Calculated properties

MgP<sub>4</sub>O<sub>11</sub> (No. 14) | r²SCAN shifted to the HSE06 gap | b-axis refractive index at 589 nm: 1.53 | index of refraction at 589 nm almost perpendicular to the ab-plane: 1.55 | n (λ = 589 nm, E at 5° to a): 1.57
CaSnB<sub>2</sub>S<sub>6</sub> (No. 148) | DFT-r2SCAN | mean Ca Bader volume: 13.9 Å^3 | mean Sn Bader volume: 15.1 Å^3 | mean B Bader volume: 4.3 Å^3 | mean S Bader volume: 29.0 Å^3